amorphous HfO2 bearing 6.7 fluorine atoms per square nanometer, F atom (bonded to C, and to Hf of the surface) of intact adsorbed CHF3, coverage 0.84 per nm²; HSE06 ΔSCF on r2SCAN+rVV10 geometries (remark: not checked against measurements; one small patch, and a learned potential made the glass; the surface is metastable, as it has a lower form); F 1s core-level shift (CLS) from the line of F bound to C in gas-phase CHF3 -0.28 eV